{"formula": "hydroxyl-terminated wurtzite ZnO(0001) with bridging OH at a surface density of 5.6 nm⁻²", "case": "F atom (bonded to B) of intact adsorbed BF3, adsorbed at an areal density of 0.92/nm²", "xc": "r2SCAN+rVV10", "remark": "the slab has an unscreened polarization field; a bond of the surface opens", "F-B bond distance [Å]": 1.36, "height along the surface normal, measured from the adsorbate-free slab's topmost heavy atom [Å]": 2.5}